Simulation summary

| crystal | space group | case | method | result |
|---|---|---|---|---|
| MgGe2Te3 | P-3m1 | - | HSE06 with spin-orbit coupling | excess of the least direct gap over the band gap by HSE06 with spin-orbit coupling 0.56 eV; narrowing of HSE06's band gap by spin-orbit coupling 0.07 eV |
| Zr6In2N | Fm-3m | (311) surface | r2SCAN | surface energy 1.8 J/m² |